First-principles data

tetragonal Hf4VRu (space group P4/mmm) / DFT-LDA (remark: not the ground state) / electronic density of states near the Fermi level (within about 0.2 eV): 1.473 states/eV per atom / spin polarisation near the Fermi level: 3.37 % / largest atomic spin magnetic moment: 1.247 μ_B
cubic Sr2PtPd (space group Fm-3m) / HSE06 hybrid DFT / electronic density of states near the Fermi level (within about 0.2 eV): 0.119 states/eV per atom
cubic ZnGa2 (space group Fm-3m) / HSE06 hybrid DFT (remark: doubtful) / electronic density of states near the Fermi level (within about 0.2 eV): 0.299 states/eV per atom / average electron speed at the Fermi level: 14.99 10⁵ m/s
tetragonal Sr2RuCuSi2 (space group P-4m2) / mBEEF / electronic density of states near the Fermi level (within about 0.2 eV): 0.479 states/eV per atom